With HSE12s, we obtain for a thin film exposing the (100) face of FeNi₈Pt₂ (film thickness ~12 Å, plane indexed on the ordered lattice) (remark: doubtful) a work function of 4.3 eV.

Calculations on the cubic Cs₂F₆KNi (110) surface in Fm-3m (film 12.5 angstroms in thickness) with DFT-r2SCAN yield a work function of 5.5 eV.

Calculations on the orthorhombic IrSiY (010) surface in Pnma (film 8.4 angstroms in thickness) with DFT-HSE06 yield a work function of 3.7 eV.

With DFT-r2SCAN, we obtain for the cubic AuY₂Zn (110) surface in Fm-3m (film 5.0 angstroms in thickness) a work function of 3.5 eV.

Calculations on a thin film exposing the (110) face of CaS₂Y (roughly 11 Å in thickness, a {100} face of the cubic parent, outermost calcium substituted with cadmium) with DFT-PBEsol (remark: doubtful) yield a work function of 3.1 eV.

With HSE03, we obtain for the orthorhombic Ni₅Si (010) surface in Pmmn (film 10.9 angstroms in thickness) (remark: doubtful: the cells may be in different spin or electronic states, so their differences needn't come from the stated change) a work function of 4.1 eV.

Calculations on the tetragonal FeNiPd (100) surface in I4mm (film 6.5 angstroms in thickness) with DFT-r2SCAN yield a work function of 4.2 eV.

Calculations on a thin film exposing the (001) face of Nb (approx. thickness 14 Å, Mo instead of the outermost Nb) with DFT-r2SCAN yield a work function of 4.4 eV.

Calculations on the rhombohedral GaMg₂ (10-10) surface in R32 (film 6.2 angstroms in thickness) with DFT-HSE06 yield a work function of 3.5 eV.

Calculations on the cubic InIrMgZr (110) surface in F-43m (film 9.3 angstroms in thickness) with DFT (LDA) yield a work function of 3.5 eV.

With DFT-PBEsol, we obtain for the cubic InPd₃ (311) surface in Pm-3m (film 6.0 angstroms in thickness) a work function of 4.6 eV.

Calculations on a thin film exposing the (100) face of NiO₂Rb₃ (approx. thickness 9 Å, K instead of the outermost Rb) with DFT-r2SCAN yield a work function of 2.0 eV.

With DFT-HSE06, we obtain for the tetragonal BiRuSc₂ (110) surface in P4/mmm (film 4.6 angstroms in thickness) a work function of 4.0 eV.

Calculations on a freestanding sheet of monoclinic HfSe₂TaTe₂ in P2/m (number of layers: 1) with HSEsol (remark: doubtful) yield a work function of 4.7 eV.

With DFT-HSE06, we obtain for the orthorhombic CoLa₃ (100) surface in Pnma (film 6.9 angstroms in thickness) a work function of 2.7 eV.

With DFT-PBEsol, we obtain for a thin film exposing the (110) face of AgGaPd₂ (approx. thickness 8 Å, Cd instead of the outermost Ag) a work function of 4.5 eV.

Calculations on the hexagonal CuIn₃La₃Pd₂ (10-10) surface in P-62m (film 19.7 angstroms in thickness) with DFT-PBEsol yield a work function of 2.8 eV.

With r2SCAN+SOC, we obtain for the tetragonal LaSc₅Zn₄ (101) surface in P4/mmm (film 9.8 angstroms in thickness) a work function of 3.5 eV.

Calculations on the (0001) surface of Mg2Sc2Ag3 in R-3m (21.3 Å film) with OFR2 yield a work function of 3.7 eV.

With DFT-r2SCAN, we obtain for the (010) surface of HfNiSi3 in Cmmm (10.1 Å film) a work function of 5.5 eV.

With HSEsol+SOC, we obtain for the orthorhombic AlLaZn (100) surface in Imm2 (film 9.2 angstroms in thickness) a work function of 3.5 eV.

Calculations on the (001) surface of RhPt8Pd2 in C2/m (17.8 Å film) with DFT-PBEsol yield a work function of 5.1 eV.

With DFT-r2SCAN, we obtain for the tetragonal Nb₂Pd (100) surface in I4/mcm (film 6.3 angstroms in thickness) a work function of 4.0 eV.

Calculations on the monoclinic CCoFeGe₂La₂ (010) surface in Cm (film 10.1 angstroms in thickness) with DFT (LDA) yield a work function of 3.9 eV.

Calculations on the tetragonal CoPtZr₄ (100) surface in I422 (film 13.0 angstroms in thickness) with DFT-PBEsol yield a work function of 3.1 eV.

Calculations on the monoclinic Ag₇Au₃ (100) surface in C2/m (film 7.9 angstroms in thickness) with DFT-HSE06 yield a work function of 4.1 eV.

With optB88-vdW, we obtain for the cubic AlMgPdPt (110) surface in F-43m (film 8.7 angstroms in thickness) a work function of 4.3 eV.

With DFT-r2SCAN, we obtain for the (110) surface of Mn2Fe2PdNi3 in P4/mmm (3.7 Å film) a work function of 4.4 eV.

Calculations on a (10-10) film of Y4PdZn2Al (about 7 Å thick ({211} on the underlying cubic axes)) with DFT-r2SCAN yield a work function of 3.2 eV.

With r2SCAN+SOC, we obtain for the (010) surface of YPt2In in P21/m (4.4 Å film) a work function of 3.8 eV.

With mBEEF, we obtain for the (110) surface of NbCrN in P4/nmm (8.5 Å film) a work function of 3.8 eV.

Calculations on the rhombohedral MgRh₄Zn₃ (11-20) surface in R-3m (film 4.2 angstroms in thickness) with N12 yield a work function of 4.2 eV.